monoclinic Al2SSeTe (space group Cc) / r2SCAN (remark: doubtful) / hole effective mass (harmonic mean over directions): 1.692 m_e
trigonal Hf2N3Sc (space group P-3m1), (10-10) facet, t_film = 5.5 Å / HSE06 / average DOS within approximately ±0.2 eV of the Fermi level: 0.237 states/eV per atom
orthorhombic AlGa2P2Sb (space group Imm2) / PET-MAD-S 1.6 (machine-learned potential) / K0: 67 GPa
tetragonal Ca2Ga3Ir4Sn (space group P-4m2), neutral Sn on the Ir site (SnIr) (site 2 of 3), supercell size: 30 atoms / TPSS / average DOS within approximately ±0.4 eV of the Fermi level: 0.433 states/eV per atom
Fe2Ir (space group C2/m), (110) surface, 7.9 Å film / PBEsol / WF: 4.5 eV
orthorhombic CuO3Si (space group Pmma) / r²SCAN+D3(BJ) (remark: not the ground state) / formation energy per atom: -2.1 eV/atom
monoclinic NiC4N2H8O4 (space group C2/m), atomically thin sheet, 2 ML / HSEsol / effective mass of electrons: 2.87 m_e
monoclinic CrNbTe5 (space group P21/m), (001) facet, t_film = 20.1 Å / r2SCAN / computed Eg: 0.0 eV
cubic Fe4MoPt (space group F-43m), neutral Mo-site vacancy (VMo), supercell size: 24 atoms / r2SCAN (remark: doubtful) / avg. 1NN radial relaxation around the defect (+ outward, − inward): -0.009 Å / greatest distance moved by any host atom: 0.022 Å
monoclinic Al2Cu2SSe3 (space group C2), Sb on the Se site (SbSe) (site 2 of 2), 1 out of 18 / HSE06 / computed largest Eg near the Fermi energy: 1.254 eV / computed energy separation between the highest filled and lowest empty states: 0.877 eV / net spin magnetic moment per cell: 1 μB / highest spin moment of any atom: 0.231 μB
LaIrAl3 (space group I4mm), (100) surface, 4.3 Å film / MGGAC / WF: 3.0 eV
MgRuCo2C (space group P4/mmm) / BEEF-vdW / average DOS within approximately ±0.4 eV of the Fermi level: 0.951 states/eV per atom / spin polarization P close to the Fermi level: -42.26 % / highest spin moment of any atom: 0.879 μB
trigonal C3NbTaV (space group P3m1) / vdW-DF3-opt1 / average DOS within approximately ±0.4 eV of the Fermi level: 0.427 states/eV per atom
orthorhombic CaCsH4Rb (space group Cmcm) / AK13 / hole effective mass (harmonic mean over directions): 2.924 m_e
hexagonal Mg2RhSn (space group P63/mmc) / HSE06 (remark: doubtful) / average DOS within approximately ±0.4 eV of the Fermi level: 0.302 states/eV per atom
tetragonal GaNSr (space group P4/nmm) / WC / average DOS within approximately ±0.2 eV of the Fermi level: 0.172 states/eV per atom